Task: estimate the LAK on r2SCAN geometries result for a Zn atom (bonded to 4 O; 3.94 Å from the defect) at an O vacancy (charge +2; the missing O was bonded to 2 Ga and 1 Zn; nearest metals Zn at 2.0 Å, Ga at 2.4 Å, Ga at 3.0 Å, Zn at 3.5 Å and In at 3.6 Å) in a-InGaZnO (In:Ga:Zn = 1:4:1) (remark: such values missed their lab check; a learned potential made the glass).
Answer: ⁶⁷Zn quadrupolar coupling constant C_Q -19.6 MHz

Q: What does r2SCAN+rVV10 on rev-vdW-DF2 geometries give for an ordered monolayer of the carboxylic acid C19H38O2 (R-COOH → RCOO* + H*, R = octadecyl, H* on a surface anion) on bare monoclinic ZrO2(001) (2.48 molecules per nm², 2 per cell) (remark: this kind of calculation missed its lab check; such changes were mostly too negative; the surface may rebuild to a lower form; includes a rearrangement of the surface)?
A: The surface-dipole contribution to the work function change on coating (vacuum-level step, no band bending) is -1.27 eV.

Q: What does DD-PBE0 on HSE06 geometries give for Hf at the Ga position adjacent to Li at the Ga position in beta-Ga2O3 (charge 0, spin 1/2, on the Ga site with 6 O at a mean 2.00 Å and the Ga site with 6 O at a mean 2.00 Å, about C1 symmetry, nucleus: Li with 6 O at 1.98 to 2.15 Å, part of the defect, 2.13 Å from the atom with the most spin)?
A: The ⁷Li isotropic hyperfine coupling constant is -1.56 MHz, the axial component b of the ⁷Li hyperfine tensor (A∥ = A_iso + 2b) is 2.61 MHz, the quadrupole coupling constant χ(⁷Li) is 0.14 MHz and the atomic spin population (Voronoi partitioning) is -0.001 electrons.

Task: estimate the optB86b-vdW on r2SCAN geometries result for Mg migration by the interstitial mechanism in WN (space group Pm-3m) (remark: not checked against measurements; a structure wasn't relaxed in its final electronic state).
Answer: Em (3D) 7.50 eV and highest saddle-point energy along the Mg diffusion path relative to bulk Mg 6.27 eV

Q: What does transition-state theory with Eckart tunneling on r2SCAN-D4//ωB97X-D3(BJ) give for the gas-phase formation of ZrCl2I2 and HCl from ZrCl3I and HI by protonolysis (remark: the same calculation in ωB97M-V missed its lab check on rates)?
A: The log₁₀[k∞(100 °C)/(cm³ molec⁻¹ s⁻¹)] is -16.6, the log₁₀[k∞(200 °C)/(cm³ molec⁻¹ s⁻¹)] is -15.8, the log₁₀[k∞(300 °C)/(cm³ molec⁻¹ s⁻¹)] is -15.3 and the log₁₀[k∞(400 °C)/(cm³ molec⁻¹ s⁻¹)] is -14.9.

Task: estimate the r2SCAN ΔSCF on r2SCAN+rVV10 geometries result for a C atom (in C4H10AlO4; bonded to 2 O and 2 C) of the adsorbed product of the step O-AlMe(OiPr)* + O3 → O-AlMe(OCMe2-OOOH)* (earlier: AlMe2(OiPr) monomer binds at O-H and loses Me as CH4) on hydroxylated α-Al2O3(0001) (15.3 bridging OH/nm²) (surface coverage 0.73 nm⁻²) (remark: not checked against measurements; the product may have lower forms).
Answer: C 1s binding energy shift relative to C bonded to H, O and 2 C in gas-phase AlMe2(OiPr) 0.01 eV, initial-state part of the C 1s shift (relative to C bonded to H, O and 2 C in gaseous AlMe2(OiPr)) 0.95 eV and ΔEFS, final-state contribution to the C 1s BE shift relative to C bonded to H, O and 2 C in gaseous DMAI -0.94 eV

Task: estimate the PBEsol ΔSCF on r2SCAN+rVV10 geometries result for a C atom (in C6H15O3Ti; bonded to 3 H and C; one of 4 alike) of the adsorbed product of the step O-Ti(OiPr)3* + H2O → O-Ti(OH)(OiPr)2* + iPrOH (earlier: Ti(OiPr)4 binds at O-H and loses OiPr as iPrOH) on hydroxylated monoclinic HfO2(-111) surface (2.3 terminal OH/nm², 2.3 bridging OH/nm²) (surface coverage 0.76 nm⁻²) (remark: its lab check passed, but had no case like this; the product may have lower forms).
Answer: C 1s binding energy (referenced to the vacuum level of the adsorbate-free surface, calibrated to one measured line) 289.74 eV

Q: What does RPBE on r2SCAN+rVV10 geometries give for a short-circuited Ru(0001)/wurtzite Al0.67Sc0.33N(0001)/Ru(0001) capacitor (8 cation planes thick, ordered alloy with zigzag chains of the rarer cation, hcp Ru strained to fit the film, abrupt single-domain model, with 2/3 N added for each outermost cation at its top interface, polarized toward the top interface) (remark: not checked against measurements; includes any change in the interface's reconstruction)?
A: The energy change on adding nitrogen to the stoichiometric interface from N2 at 0 K, no correction applied is -0.54 eV per N added.

Task: estimate the RPBE//rev-vdW-DF2 result for SiH3 adsorbed on the Ni/Si-terminated (111) surface of NiSi precovered with 1.9 Me-amd per nm² (1.54 nm² cell, Me-amd: N,N'-dimethylacetamidinate) (remark: the same calculation in rev-vdW-DF2 missed its lab check on clean surfaces; the layer rearranges into a higher form than its reference, and a lower one may exist; the search may have missed a lower arrangement of the layer; the clean surface's cell may differ in width).
Answer: ΔΔE_ads vs. clean surface (positive = weaker binding) -0.33 eV

Task: estimate the B3LYP-D4/C-PCM result for aqueous SiF3-NHSi(CH3)3 (before any attack on the bond shown by the dash).
Answer: r(Si–N_leaving) 1.658 Å

Task: estimate the HSE06 result for Cd at the Al position in wurtzite AlN (space group P63mc, hexagonal) (charge +1, spin 1, about C1 symmetry, nucleus: Al with 4 N at 1.88 to 1.90 Å, 1.9 Å from the atom with the most spin, mean of 2 alike) (remark: the isotropic part lacks core polarization).
Answer: smallest-magnitude principal value of the ²⁷Al hyperfine tensor -9.44 MHz, aluminum-27 A-tensor principal value ranked second by magnitude -10.6 MHz and principal ²⁷Al hyperfine coupling of largest magnitude -10.8 MHz

Q: What does rev-vdW-DF2 give for the conversion of Ru(acac)2(CO)2* to co-adsorbed Ru(acac)(CO)2* and acac* on Ru(10-15) covered beforehand with 5.9 O per nm² (1.69 nm² cell, acac: acetylacetonate) (remark: the layer rearranges into a higher form than its reference, and a lower one may exist; the search may have missed a lower arrangement of the layer; DFT didn't follow the whole path)?
A: The Ru-O bond length in the transition state (breaking bond) is 2.15 Å, the abs(ν_imag) at the TS, rigid slab is 157 1/cm, the net atomic Bader charges summed over the adsorbate in the transition state is -0.89 e and the ΔZPE‡ (forward) is -0.07 eV.

Task: estimate the HSE06 result for S at the As position adjacent to Sn at the Ga position in cubic GaAs (energetically preferred configuration in each charge state).
Answer: lowest principal elastic dipole moment at charge 0 (positive sign: defect expands the lattice) 1.0 eV, intermediate eigenvalue of the elastic dipole tensor in charge state 0 (positive for lattice expansion) 1.0 eV and largest principal value of the elastic dipole tensor in charge state 0 (positive for lattice expansion) 12.7 eV

Task: estimate the PBEsol result for the band of the Hf-Cl stretch of Cl bonded to Hf (mixed with the motion of the slab's own bonds; one mode per cell) at the reacting site before the step O-HfCl3* + H2O → O-HfCl2(OH)* + HCl (earlier: HfCl4 binds at O-H and loses Cl as HCl) on amorphous InGaZnO4 with 6.9 OH/nm² (simulation cell of 1.2 nm²) (remark: one small patch, and a learned potential made the glass; other bonds also changed, which the equation doesn't show).
Answer: average interatomic distance in the bonds that stretch 2.317 Å

Q: What does harmonic transition-state theory on rev-vdW-DF2 give for Si3H8(ads) → SiH3SiHSiH3(ads) + H(ads) on tetragonal MoSi2(110) (Mo/Si termination) (remark: this method missed its lab check on barriers; an adsorbate has partly split; it probably has a faster way to split)?
A: The log10 of the forward rate constant in s⁻¹ at 200 °C is 10.3, the log10 of the forward rate constant in s⁻¹ at 300 °C is 10.8, the log10 of the forward rate constant in s⁻¹ at 400 °C is 11.1 and the log10 kb (s⁻¹ per site, unit coverages) at 300 °C is 8.9.

Q: What does HSE06 give for a vacant arsenic site near the boundary between the Al2O3 overlayer and indium-terminated InAs(001) (5.1 Å from interface 1 toward the InAs bulk, top cation-terminated (001) InAs/Al2O3 boundary, bonds to 4 In) (remark: one site in one model; one charge is only metastable; this method missed its lab check)?
A: The thermodynamic charge-state transition energy (+1/0) from the valence band top of InAs is 0.75 eV, the trap level (+1/0) below EC of InAs is -0.50 eV, the +1/0 CTL referenced to the VBM of amorphous Al2O3 is 3.11 eV, the trap depth below the conduction band of amorphous Al2O3, +1/0 transition is 2.33 eV, the thermodynamic charge-state transition energy (+1/-1) from the valence band top of InAs is 0.65 eV and the trap level (+1/-1) below EC of InAs is -0.40 eV.

Task: estimate the LAK on r2SCAN geometries result for a Zn atom (bonded to 4 O at 1.93 to 1.99 Å) in amorphous In-Ga-Zn oxide (In:Ga:Zn = 2:1:3) (defect-free, quenched sample 5) (remark: such values missed their lab check; a learned potential made the glass).
Answer: ⁶⁷Zn quadrupolar coupling constant C_Q -8.2 MHz

Q: What does rev-vdW-DF2 on r2SCAN+rVV10 geometries give for the reaction Si-O + CH3OH → Si-OCH3 + H-O of one molecule with one Si-O bond in methylated silica glass (SiCOH) with equal numbers of methyl groups and Si atoms (simulation cell Si22C22O33H66) (single site chosen for a low-energy product: bond length 1.63 Å, Si under attack with 4 O neighbors, departing O with 2 Si neighbors and a bond angle of 128°) (remark: not checked against measurements; the glass is a bond-switching model)?
A: The relative energy ΔE of the reactant complex (free gas + empty glass = 0) is 0.05 eV.

Q: What does transition-state theory on CCSD(T)//PBE0-D3(BJ) give for the gas-phase reaction RuHBr2 → RuBr + HBr (remark: not checked against measurements; the saddle lies below the separated products; spin-orbit coupling is treated only roughly; the program warned about an electronic state)?
A: The lg(k∞/s⁻¹) at T = 200 °C is -7.7, the lg(k∞/s⁻¹) at T = 300 °C is -3.5 and the lg(k∞/s⁻¹) at T = 400 °C is -0.6.

Q: What does harmonic transition-state theory on r2SCAN+rVV10//rev-vdW-DF2 give for the reaction Ru(acac)3* → Ru(acac)2* + acac* on Al-terminated RuAl(100) precovered with 11.2 H per nm² (1.61 nm² cell, acac: acetylacetonate) (remark: the same calculation in rev-vdW-DF2 missed its lab check on clean surfaces' barriers; may be too fast, as any rise to the separated fragments isn't counted)?
A: The log10 of the forward rate constant in s⁻¹ at 200 °C is 6.3, the log10 of the forward rate constant in s⁻¹ at 300 °C is 7.7 and the log10 of the forward rate constant in s⁻¹ at 400 °C is 8.6.

Task: estimate the ωB97M-V/SMD//B3LYP-D4 result for the first transition state in the aqueous oxidation of the Si-Ge bond of Si(OH)2-Ge on an edge of a ten-atom cage cut from silicon and capped with H, as on a (100) face, with Si elsewhere (a cluster model of SiGe) by H2O2 (3 further explicit waters, etchant at 1 mol/L, multistep oxidation; at this point: Si-O forms and H transfer).
Answer: Wiberg bond order between the central Si and the leaving Ge 0.76, central Si atomic charge (IAO) 1.22 e, leaving-germanium IAO charge -0.23 e and Wiberg index of the developing Si···O bond 0.34

Task: estimate the LAK on r2SCAN geometries result for an O atom (bonded to 1 Ga and 3 Zn; 3.34 Å from the defect) at interstitial H (charge -1; as H on metal; nearest metals Zn at 1.6 Å, Zn at 1.7 Å, Zn at 2.8 Å, Zn at 3.1 Å and Zn at 3.2 Å) in amorphous Ga-Zn-O with Ga:Zn = 1:5 (remark: such values missed their lab check; a learned potential made the glass; usually not the lowest form at this charge; includes a lasting rearrangement of the glass; the sign means little, as η is near 1).
Answer: ¹⁷O quadrupole coupling C_Q (eQV_zz/h) -2.72 MHz

Q: What does r²SCAN give for Al at the In position adjacent to Si at the In position in bixbyite In2O3 (space group Ia-3, cubic) (charge +1, C1 symmetry, local vibrational mode: the 6th highest of 8 found about its light atoms, mainly a stretch of O-Al) (remark: the structure may be metastable in r2SCAN; the defect has a further local mode, which wasn't calculated; may lie within the host's longitudinal optical band)?
A: The fractional contribution to the kinetic energy of the mode from one oxygen atom located 1.85 Å from the defect aluminum is 0.58, the KE(defect Al)/KE(mode) is 0.10, the fractional contribution to the kinetic energy of the mode from one oxygen atom located 1.84 Å from the defect aluminum is 0.08 and the fractional contribution to the kinetic energy of the mode from one oxygen atom located 1.96 Å from the defect aluminum is 0.07.

Q: What does CCSD(T)//ωB97X-D3(BJ) give for gaseous Ge(allyl)Cl3 (name: (allyl)trichlorogermane) (remark: not checked against measurements)?
A: The IE_v is 10.06 eV, the adiabatic ionisation energy is 9.46 eV, the EA_ad is 1.24 eV and the VDE of the anion is 3.12 eV.

Task: estimate the LDA on r2SCAN+rVV10 geometries result for a shorted capacitor of wurtzite Al0.67Sc0.33N (0001) on Pt(111) and under Ti(0001) (8 cation planes thick, ordered alloy with zigzag chains of the rarer cation, fcc Pt and hcp Ti strained to fit the film, single domain) (remark: not checked against measurements; an electrode reconstructed; an interface reacted; such voltages were far off in lab checks, mostly with the wrong sign).
Answer: built-in potential Vbi (n-type Schottky barrier at the top electrode minus that at the bottom, at D = 0) -0.83 V

Q: What does r2SCAN+rVV10 give for a single Cu adatom on two layers of pseudomorphic Ru on Pt(111) (remark: this method missed its lab check on metal adatoms; the added element's arrangement is assumed)?
A: The Eb of the adatom relative to the free atom (negative = bound) is -3.532 eV.

Q: What does RPBE//rev-vdW-DF2 give for SiH2I2 adsorbed on Ru/Si-terminated CsCl-type RuSi(110) precovered with 2.1 tmm per nm² (0.97 nm² cell, tmm: trimethylenemethane) (remark: the same calculation in rev-vdW-DF2 missed its lab check on clean surfaces; the surface itself rearranges; the layer rearranges into a higher form than its reference, and a lower one may exist; it may split as it lands)?
A: The surface binding energy of the adsorbate, Eb (negative if bound) is 0.21 eV and the ΔΔE_ads vs. clean surface (positive = weaker binding) is 1.01 eV.

Task: estimate the PBE0-D3(BJ)//ωB97X-D3(BJ) result for gas-phase dissociative electron capture by Mn(OH)(2,4-pentanedionate) yielding 2,4-pentanedionate and neutral Mn(OH) (acac: acetylacetonato) (remark: not checked against measurements).
Answer: Eth (thermochemical, 0 K) 1.66 eV

Q: What does HISS give for V_O near the interface of amorphous HfO2 deposited on monolayer WSe2 (5.2 Å deep in the a-HfO2 layer measured from interface 1, bonded to 4 Hf) (remark: one site in one model; a nearby site is lower; a lower state of another sort isn't counted; a lower structure may be missing; the same calculation in HSE06 missed its lab check)?
A: The trap energy above the valence band of 1L WSe2, +2/0 transition is 1.33 eV.

Q: What does r2SCAN+rVV10//rev-vdW-DF2 give for the decomposition of chemisorbed or physisorbed Hf(NH3)I4 to surface-bound Hf(NH2)I4 and H on Hf/N-terminated HfN(100) (remark: the same calculation in rev-vdW-DF2 missed its lab check; a much lower path may exist)?
A: The transition-state energy relative to the adsorbed reactant is 1.81 eV.

Q: What does LAK on r2SCAN geometries give for 3C-SiC (F-43m) with Be on 6.25% of the Si sites (3.0×10²¹ cm⁻³) (periodic array of neutral dopants, at the undoped r2SCAN lattice, site symmetry -43m, no spin-orbit coupling) (remark: the same calculation in HSE06 missed its lab check; another form is close in energy, and other methods may prefer it; the band is ill-defined at some k-points; the mass is rough, as the band is strongly mixed)?
A: The m*h,opt is 0.839 m₀ and the bare free-carrier plasmon energy is 3.15 eV.

Q: What does r2SCAN+rVV10 give for RuO4 on a single free h-BN sheet (non-dissociative adsorption, θ = 0.74 nm⁻²)?
A: The shortest adsorbate-surface O(ads)···B(surf) contact (non-bonded) is 2.91 Å and the largest change in d(Ru–O) from the free to the adsorbed molecule is 0.003 Å.